First-principles data

Q: What does HSE12s give for Au$_2$Sr$_2$PSb (Amm2, #38)?
A: The mean atomic volume is 25.9 Å^3/atom.

Task: estimate the DFT-r2SCAN result for NiTiP (P6$_3$/mmc, #194).
Answer: mean atomic volume 13.1 Å^3/atom

Q: What does DFT-PBEsol give for ordered GaP$_{0.5}$Sb$_{0.5}$ (R3m, #160) (+2.4% uniaxial deformation along [0001])?
A: The mean atomic volume is 24.5 Å^3/atom.

Task: estimate the LC-ωPBE result for Al$_5$N$_3$O$_3$ (Pmm2, #25).
Answer: mean atomic volume 11.2 Å^3/atom